Calculated properties

[r2SCAN+rVV10] V₅Se₂(001) (space group I4/mmm): WF = 4.26 eV
[r2SCAN] FeCo₂B(122) (space group Pnma): WF = 4.68 eV
[r2SCAN] Sc2OsCd (space group Fm-3m), (331) surface: WF = 3.69 eV
[r2SCAN] Pd20Te7 (space group R-3), (11-23) surface: WF = 4.74 eV
[r2SCAN] Ta₃Mo₂(011̄8) (space group R3̄m): WF = 4.36 eV
[r2SCAN] Zr4AuIn3 (space group P4/mmm), (110) surface: WF = 3.89 eV
[r2SCAN] MgPd₂Sn₂(100) (space group Pmmn): WF = 4.49 eV
[r2SCAN] CaF2-type PtAl₂(211): WF = 4.21 eV
[r2SCAN] Fe₅Ga₂Si(102̄) (space group C2/m): WF = 4.45 eV
[r2SCAN] HoRhSn(303̄2) (space group P6̄2m): WF = 3.93 eV
[r2SCAN] Fe₅Ni₄(301) (space group I4/mmm): WF = 4.90 eV
[PBEsol] Ta₄Ni₃(101̄2) (space group P6/mmm), spin polarization neglected: WF = 4.30 eV
[r2SCAN] SrNiGe(001) (space group Pnma), spin polarization neglected: WF = 2.59 eV
[r2SCAN+rVV10] Magnéli phase V₅O₉(102̄): WF = 4.97 eV
[r2SCAN] CaPdCu(013) (space group Imma): WF = 3.22 eV
[PBEsol] Ho₅Tl₄(0001) (space group P6₃/mcm): WF = 3.19 eV
[r2SCAN] Hf2SnN MAX phase (space group P63/mmc), (10-11) surface: WF = 3.71 eV
[r2SCAN] Mg₈Pt₄B(111) (space group Fd3̄m): WF = 3.22 eV
[r2SCAN] CeIr₂B(112̄2) (space group P6₂22): WF = 3.46 eV
[r2SCAN] Mo₂RuB₂(221) (space group Pnnm): WF = 4.85 eV
[r2SCAN] Sc₂Au₂Sn(310) (space group P4/mbm): WF = 4.13 eV
[LDA] Hf₃Fe₂Si₃(010) (space group Cmcm), spin polarization neglected: WF = 3.97 eV
[r2SCAN] A15 V₃Ge(211): WF = 4.04 eV
[PBEsol] Sc₅Ni₄Si₆(123) (space group Immm), spin polarization neglected: WF = 4.12 eV